Within r2SCAN+D3(BJ), neutral In on the Ga site (InGa) (next to 3 As and 1 P) in In3Ga2P2As3 (Cm) (vs. pure elements, 30 atoms/cell) is found to have a formation energy E_f of 0.22 eV.

A neutral In vacancy (site 2 of 4) in In4GaP2Sb3 (P1) (30-atom cell, from the pure elements) was studied in DFT (PBEsol) (remark: doubtful), where its formation energy E_f equals 2.96 eV.

A neutral Pt vacancy (site 1 of 3) in TiPt3Si6 (P3m1) (30-atom cell, from the pure elements) was studied in DFT (r2SCAN), where its formation energy E_f equals 2.39 eV.

Within r2SCAN+SOC, a neutral H interstitial in Zr3In2Al (P4/mmm) (24-atom cell, from the pure elements) is found to have a formation energy E_f of -0.08 eV.

Within OFR2, a neutral Zn vacancy defect (VZn) in Ti2Pt2NiCuZn2 (P-4m2) (vs. pure elements, 32 atoms/cell) (remark: doubtful: it includes the strain energy of another functional's geometry) is found to have a formation energy E_f of 1.85 eV.

Within SevenNet-0 (machine-learned potential), a neutral S vacancy defect (VS) (next to 1 Ta and 2 Ti) in TiSnTaS6 (Cm) (vs. pure elements, 27 atoms/cell) (remark: doubtful: it includes the strain energy of another functional's geometry) is found to have a formation energy E_f of 2.02 eV.

Neutral Se on the S site (SeS) (site 2 of 3) in a sheet of NbWS3Se (vs. pure elements, 36 atoms/cell) was studied in PET-MAD-S 1.6 (machine-learned potential), where its formation energy E_f equals 0.41 eV.

Within DFT (PBEsol), a neutral Fe-on-Ni antisite (site 4 of 4) in Fe4Co5Ni7 (P2/m) (32-atom cell, from the pure elements) is found to have a formation energy E_f of 0.28 eV.

Within SevenNet-l3i5 (machine-learned potential), neutral interstitial Te (Te(i)) in CdHgZn3Te5 (P1) (vs. pure elements, 30 atoms/cell) is found to have a formation energy E_f of 1.54 eV.

Within r2SCAN+D4, a neutral Sb-on-Al antisite (site 3 of 6) in Al6AsSb5 (Cm) (48-atom cell, from the pure elements) is found to have a formation energy E_f of 2.10 eV.

Neutral Cu on the U site (CuU) in CsUCuSe3 (Cmcm) (vs. pure elements, 36 atoms/cell) was studied in DFT (LDA) (remark: doubtful: it includes the strain energy of another functional's geometry), where its formation energy E_f equals 2.48 eV.

A neutral Ag vacancy defect (VAg) in AgIn3As2Se2 (P-4m2) (vs. pure elements, 32 atoms/cell) was studied in SG4, where its formation energy E_f equals 0.68 eV.

Neutral Ru on the In site (RuIn) in RuIn2 (P4/mmm) (indium-rich, 24 atoms/cell) was studied in DFT (PBEsol), where its formation energy E_f equals 2.31 eV.

Neutral Ag on the Sn site (AgSn) (site 2 of 3) in AgSn5 (Fmmm) (tin-rich, 24 atoms/cell) was studied in hybrid DFT (HSE06) (remark: doubtful: it includes the strain energy of another functional's geometry), where its formation energy E_f equals -0.86 eV.

Within hybrid DFT (HSE06), a neutral Ca vacancy defect (VCa) in Ca2Zn6Si3 (P31m) (vs. pure elements, 33 atoms/cell) (remark: doubtful: it includes the strain energy of another functional's geometry) is found to have a formation energy E_f of 2.87 eV.

A neutral Ti vacancy defect (VTi) (site 2 of 2) in Ti5TaIr2 (P-4m2) (vs. pure elements, 32 atoms/cell) was studied in hybrid DFT (HSE06) (remark: doubtful: it includes the strain energy of another functional's geometry), where its formation energy E_f equals 2.87 eV.

A neutral Si vacancy in YCuSi (P4/nmm) (24-atom cell, from the pure elements) was studied in DFT (PBEsol), where its formation energy E_f equals 2.92 eV.

Within SevenNet-0 (machine-learned potential), a neutral Cu vacancy defect (VCu) (site 5 of 5) in Cu14ZnIn (P4/mmm) (vs. pure elements, 32 atoms/cell) is found to have a formation energy E_f of 0.71 eV.

A neutral Ti-on-Co antisite (site 4 of 4) in TiTa2NbCo8 (Pmm2) (24-atom cell, from the pure elements) was studied in DFT (r2SCAN) (remark: doubtful), where its formation energy E_f equals -0.05 eV.

Within vdW-DF-cx, a neutral Pt vacancy defect (VPt) (site 1 of 3) in Sr2Pt4Zn3Ga (P-4m2) (vs. pure elements, 30 atoms/cell) (remark: doubtful: it includes the strain energy of another functional's geometry) is found to have a formation energy E_f of 1.63 eV.

Within DFT (PBEsol), neutral H at an interstitial site (H(i)) in W3Ge (Pm-3n) (tungsten-rich, 32 atoms/cell) is found to have a formation energy E_f of 1.13 eV.

Within r2SCAN+D3(BJ), neutral Se on the S site (SeS) (site 1 of 6) in Hf4ZrS6Se4 (P3m1) (vs. pure elements, 45 atoms/cell) is found to have a formation energy E_f of 0.49 eV.

Within PET-OMat-S (machine-learned potential), a neutral N vacancy defect (VN) (site 2 of 3) in Zr7CN6 (C2/m) (vs. pure elements, 42 atoms/cell) is found to have a formation energy E_f of 3.12 eV.

A neutral Au vacancy defect (VAu) (site 3 of 3) in PtAu3 (Pmm2) (platinum-rich, 32 atoms/cell) was studied in DFT (r2SCAN), where its formation energy E_f equals 0.74 eV.